Computed values

When a Si atom (bonded to 3 N at 1.76 to 1.81 Å; 0.0 Å from the defect's centre; 1.0 Å into the amorphous Si3N4 from the interface at the N face (000-1) of GaN) at a Si dangling bond (backed by three N) (charge 0; spin moment 1 μB; 1.0 Å into the amorphous Si3N4 from the interface at the N face (000-1) of GaN) in a stack of Si₃N₄/GaN (polar faces) is calculated with HSE06 hybrid DFT (remark: one small model of the interface), the ground-state IAO charge of Si is 1.09 e.
We ran HSE06 hybrid DFT on a Si atom (bonded to 4 Si at 2.34 to 2.35 Å; 2.7 Å from the defect's centre; 7.1 Å into the Si from the Si/SiO2 interface at the channel's lower face) at interstitial H (charge -1; 7.4 Å into the Si from the Si/SiO2 interface at the channel's lower face) in a stack of film of Hf₀.₅Zr₀.₅O₂ on SiO₂-covered Si(001) (remark: one small model of the interface) and found that its ground-state IAO charge of Si is 0.00 e.